{"formula": "SiO₂(101) (α-cristobalite, OSiMe3: 2.4 nm⁻², OH: 2.4 nm⁻²)", "case": "Cl atom (in Cl3Hf; bonded to Hf; one of 3 alike) of the adsorbed product of the step O-H* + HfCl4 → O-HfCl3* + HCl, at a coverage of 0.61/nm²", "xc": "r2SCAN ΔSCF on r2SCAN+rVV10 geometries", "remark": "its lab check passed, but had no case like this; one of several forms of this termination; the product may have lower forms", "Cl 2p3/2 binding energy (referenced to the vacuum level of the adsorbate-free surface, calibrated to one measured line) [eV]": 204.53}
{"formula": "bare Ru(0001)", "case": "Cl atom (in Cl3OW; bonded to W) of reacted WOCl4 (split into Cl3OW (on Ru) and Cl (on Ru)), coverage 0.99 per nm²", "xc": "PBEsol ΔSCF on r2SCAN+rVV10 geometries", "remark": "its lab check passed, but had no case like this; other products may be lower", "Cl 2p3/2 core-electron binding energy (CEBE) from EF on a scale anchored to one measured line [eV]": 198.50}